First-principles data

compound & symmetry & functional & result \\
\hline
MnTe4V & P2/m, no. 10 & r2SCAN+rVV10 & Mn-site μ_spin magnitude (incl. SOC) 3.58 μB; V-site μ_spin magnitude (incl. SOC) 1.76 μB; Te-site μ_spin magnitude (incl. SOC) 0.16 μB; total spin mag. moment incl. SO coupling 4.68 μB per formula unit \\
I6MnSbTl & P312, no. 149 & r2SCAN+U+rVV10 & Mn-site μ_spin magnitude (incl. SOC) 4.62 μB \\